| Compound | System | Method | O-Cl MBO (additional reactant–reactant bond) | Σq_Hirshfeld (atoms of reactant 1) [e] |
|---|---|---|---|---|
| product complex for the gas-phase ligand-exchange reaction RuOF<sub>4</sub> + TiCl<sub>4</sub> → RuOClF<sub>3</sub> + TiCl<sub>3</sub>F | spin singlet | ωB97X-D3(BJ) | 0.14 | -0.03 |